hexagonal Mg3PdAl3Ge2 (P-62m), (10-10) slab, 17.5 Å thick | WC (remark: doubtful: it includes the strain energy of another functional's geometry) | surface energy: 0.98 J/m^2
BaLaCuS3 (P21/m), (010) surface, 4.1 Å film | DFT (r2SCAN) | surface energy: 0.62 J/m^2
trigonal WCo4Al (P-3m1), (10-10) slab, 12.0 Å thick | r2SCAN+rVV10 | surface energy: 2.68 J/m^2
tetragonal GeSiC (I4_1md), (1 0 0) slab, 10.0 Å thick | r2SCAN+SOC (remark: doubtful: it includes the strain energy of another functional's geometry) | surface energy: 1.24 J/m^2